Calculated properties

crystal  symmetry  theory  remark  magnetization M [μB/atom]
HoCl₂F  C2/c  r²SCAN+rVV10  4f moments left out  0.0